{"compound": "cyclo[CH2CH2CH2CHCH] adsorbed on W(110)", "method": "rev-vdW-DF2", "minimum bond length from adsorbed-species carbon to surface tungsten [angstrom]": 2.17, "minimum bond length from adsorbed-species hydrogen to surface tungsten [angstrom]": 1.96, "length of the longest C-H bond within the adsorbed species [angstrom]": 1.18, "d_max(C-C) within the adsorbate [angstrom]": 1.55}